[rev-vdW-DF2 on r2SCAN+rVV10 geometries] one Br atom on free-standing graphene with a six-atom hole (one ring) whose 6 rim atoms are replaced by O, at the transition state for passing through: total magnetic moment = 0.83 μB
[HSE] substitutional Zr on the Mo site next to S vacancy in freestanding 2H-MoS2 monolayer (remark: the spin is unsure; such sites, shapes and spins missed their lab check): total spin moment, charge state +1 = 3 μB, total spin moment, charge state 0 = 2 μB
[HSE06+D3(BJ)] an O vacancy near the interface of amorphous HfO2 on monolayer WSe2, 5.0 Å into the amorphous HfO2 from interface 2, at a site bonded to 3 Hf (remark: one site in one model): total spin moment in charge state 0 = 0.00 μB, d(Hf–Hf), shortest across the vacancy in the 0 charge state = 3.32 Å
[HSE] an O vacancy with added N near the interface of amorphous SiO2 on amorphous InGaZnO4 (model 2), 2.3 Å into the amorphous InGaZnO4 from interface 1 (remark: one site in one model): total spin moment in charge state 0 = 1 μB, shortest bond length of the N atom, to Ga, charge state 0 = 1.903 Å, IAO charge of the N atom, charge state 0 = -0.83 e, maximum Hirshfeld spin moment on a single atom (N), charge state 0 = 0.79 μB
[HSE] a Si vacancy near the interface of pseudomorphic Si0.75Ge0.25 on Si(001), 2.1 Å into the Si0.75Ge0.25 from interface 1, at a site bonded to 4 Si (remark: one site in one model): total spin moment in charge state -2 = 0.00 μB, d(Si–Si), shortest across the vacancy in the -2 charge state = 2.58 Å
[HSE] N vacancy near the heterointerface of Al0.25Ga0.75N grown pseudomorphically on GaN(0001), d = 1.0 Å into Al0.25Ga0.75N from interface 1, (0001) Ga-face of GaN abutting Al0.25Ga0.75N, NN: 4 Ga (remark: one site in one model): total spin moment in charge state +3 = 0.00 μB, d(Ga–Ga), shortest across the vacancy in the +3 charge state = 3.86 Å
[HSE] O on an outer site of N in free-standing monolayer WSi2N4 (remark: such sites, shapes and spins missed their lab check): total spin moment, charge state +1 = 0.0 μB, nearest-neighbor distance of the O atom (to Si) in the +1 charge state = 1.80 Å, Bader partial charge on the O atom, cell charge +1 = -1.70 e, total spin moment, charge state 0 = 1 μB, nearest-neighbor distance of the O atom (to Si) in the 0 charge state = 1.69 Å, Bader partial charge on the O atom, cell charge 0 = -1.75 e
[HSE] a Ga vacancy near the interface of Al2O3 on GaN(0001), 1.6 Å into the GaN from interface 2, the N face, (000-1), of GaN against Al2O3, at a site bonded to 4 N (remark: one site in one model; the defect moves or rebonds away from this site): total spin moment in charge state +3 = 0.00 μB, d(N–N), shortest across the vacancy in the +3 charge state = 1.27 Å
[HSE] V_O with added N near the a-Al2O3/a-InGa3Zn2O8 interface, d_int = 0.8 Å (in a-InGa3Zn2O8, from interface #2) (remark: one site in one model): total spin moment in charge state +4 = 1 μB, shortest bond length of the N atom, to O, charge state +4 = 1.136 Å, IAO charge of the N atom, charge state +4 = 0.18 e, maximum Hirshfeld spin moment on a single atom (N), charge state +4 = 0.47 μB
[HSE] V_O + Cl near the interface of a-Al2O3 on bixbyite In2O3(001), d_int = 5.2 Å (in a-Al2O3, from interface #1) (remark: one site in one model): total spin moment in charge state +1 = 0.00 μB, shortest bond length of the Cl atom, to Al, charge state +1 = 2.242 Å, IAO charge of the Cl atom, charge state +1 = -0.08 e
[HSE] freestanding 1T-SnS2 monolayer with one K adatom (remark: a carrier spreads over the cell; such sites, shapes and spins missed their lab check): total spin moment, charge state 0 = 1 μB, nearest-neighbor distance of the K atom (to S) in the 0 charge state = 3.18 Å, vertical distance of K above the outermost atomic plane, charge 0 = 2.40 Å, Bader partial charge on the K atom, cell charge 0 = 0.91 e
[HSE] oxygen vacancy near the a-HfO2/a-InGaZn4O7 interface, site with 2 Ga and 1 Zn neighbors in amorphous InGaZn4O7, 6.7 Å away from interface 1 (remark: one site in one model): total spin moment in charge state 0 = 0.00 μB, d(Ga–Ga), shortest across the vacancy in the 0 charge state = 2.45 Å
[HSE] oxygen vacancy with 2 incorporated hydrogen atoms near the interface of amorphous Al2O3 on amorphous In3GaZn2O8, d_int = 5.2 Å (in a-Al2O3, from interface #1) (remark: one site in one model): total spin moment in charge state +1 = 1 μB, maximum Hirshfeld spin moment on a single atom (H), charge state +1 = 0.63 μB
[RPBE-D3(0) on r2SCAN+rVV10 geometries] one O2 molecule on free-standing graphene with a six-atom hole (one ring) whose 6 rim atoms are replaced by O, in its physisorption well on the way in: total magnetic moment = 2 μB
[HSE] N-Si2Ga dangling bond near the polar GaN/Si3N4 interfaces, interface 1, GaN (0001) (Ga face)/amorphous Si3N4, d = 1.1 Å into the Si3N4 (remark: one site in one model): total spin moment in charge state -1 = 0.00 μB, shortest bond length of the N atom, to Si, charge state -1 = 1.729 Å, IAO charge of the N atom, charge state -1 = -1.08 e
[HSE] O vacancy near the interface of SiO2 on 4H-SiC, polar (0001)/(000-1) faces, interface 2, 4H-SiC (000-1) (C face)/amorphous SiO2, d = 3.8 Å into the SiO2, site bonded to 2 Si atoms (remark: one site in one model): total spin moment in charge state +2 = 0.00 μB, d(Si–Si), shortest across the vacancy in the +2 charge state = 5.78 Å